crystal	symmetry	theory	remark	largest atomic moment [μB]
TcMo16Zn6LiO56	P1, triclinic	r2SCAN	the magnetic order is undecided	2.08